| formula | space group | system | method | remark | IP [eV] |
|---|---|---|---|---|---|
| Ga₂Se₅ | C2/m, No. 12 | sheet, number of layers: 1 | r2SCAN+D4 | - | 5.65 |
| monoclinic Cu2SiS3 | Cc | (010) surface, 11.0 Å film | DFT (r2SCAN) | - | 5.43 |
| Ir₂InO₆ | P-31m, No. 162 | (11-20) face, film 5.1 angstroms in thickness | hybrid DFT (HSE06) | - | 6.16 |
| CaAg₂S₂ | P-3m1, No. 164 | (10-11) face, film 9.5 angstroms in thickness | DFT (PBEsol) | - | 4.70 |
| CaBiS₂Br | C2/m, No. 12 | (100) face, film 13.2 angstroms in thickness | hybrid DFT (HSE06) | - | 6.12 |
| SnZnS2 | - | sheet | GAM | doubtful | 5.89 |
| Ta₂SnO₆ | C2/m, No. 12 | (110) face, film 7.1 angstroms in thickness | r2SCAN+rVV10 | - | 5.99 |
| InAl4PSb4 | I-4 | (100) surface, 9.6 Å film | DFT (PBEsol) | - | 4.96 |
| BaScAuSe₃ | P2₁/m, No. 11 | (010) face, film 8.1 angstroms in thickness | DFT (LDA) | - | 5.10 |
| Fr₂VOF₅ | I4mm, No. 107 | (100) face, film 12.7 angstroms in thickness | DFT (PBEsol) | doubtful: the cell isn't fully relaxed | 7.47 |
| In₂Ga₃AsSb₄ | Imm2, No. 44 | (010) face, film 4.4 angstroms in thickness | HISS | - | 5.27 |
| YScCSe | P6₃mc, No. 186 | (11-20) face, film 9.0 angstroms in thickness | hybrid DFT (HSE06) | doubtful: this k-mesh is coarse for a metal | 4.33 |